DFT results

Task: estimate the r²SCAN result for Ir2NiO6(100) surface in P4_2/mnm, #136 (slab thickness = 8.9 Å).
Answer: magnetization M 0.31 μ_B/atom

Q: What does r²SCAN give for a substitutional cadmium impurity at the tungsten site (CdW) in Al12W in Im-3, #204 (1/4 substitution)?
A: The a is 7.567 Å, the doped-site bond distance d_avg, averaged over the 12 nearest neighbours is 2.854 Å and the volume change per atom is 1.120 %.

Task: estimate the r²SCAN result for Si2Y in P6/mmm, #191.
Answer: density of states within about 0.2 eV of the Fermi energy 0.575 states/eV per atom and mean Fermi velocity ⟨v_F⟩ 7.239 10⁵ m/s

Task: estimate the HISS result for a substitutional nickel impurity at the cobalt site (Ni_Co) in CoRuV6 in Pm-3, #200 (1/4 substitution).
Answer: density of states within about 0.4 eV of the Fermi energy 0.458 states/eV per atom

Task: estimate the r²SCAN result for a substitutional cadmium impurity at the gold site (CdAu) (6-fold site) in AuIn2Ni2 in P3m1, #156 (1/6 substitution).
Answer: density of states within about 0.4 eV of the Fermi energy 0.527 states/eV per atom

Q: What does r²SCAN give for VPt12Au3 in P4/mmm?
A: The a is 3.956 Å and the c is 15.84 Å.

Q: What does vdW-DF2 give for Ir substituting for Ta in LaTaO4 in Cmc21 (1 in 4) (remark: doubtful: it includes the strain energy of another functional's geometry)?
A: The substitution energy E_sub is 8.94 eV.

Q: What does PET-OMat-S+D3(BJ) (machine-learned potential) give for AuCs2P in Cmcm, #63?
A: The Debye temperature from elastic constants is 111.6 K.

Q: What does r²SCAN give for Al3Ir2La(110) surface in Cmcm, #63 (slab thickness = 6.2 Å)?
A: The density of states within about 0.2 eV of the Fermi energy is 0.510 states/eV per atom.

Task: estimate the DFT-LDA result for a sheet of GaInSe3 in Cmc2_1, #36 (layer number N = 1).
Answer: calculated band gap 1.25 eV

Task: estimate the GGA-PBEsol result for a substitutional zirconium impurity at the lanthanum site (ZrLa) in GeLaO5Sc in C2/c, #15 (1/4 substitution).
Answer: net spin magnetic moment per cell 0.934 Bohr magnetons and largest atomic spin magnetic moment 0.361 Bohr magnetons

Task: estimate the GGA-PBEsol result for a substitutional phosphorus impurity at the oxygen site (PO) in KO3Ta in Pm-3m, #221 (1/24 substitution).
Answer: net spin magnetic moment per cell 1 Bohr magnetons and largest atomic spin magnetic moment 0.442 Bohr magnetons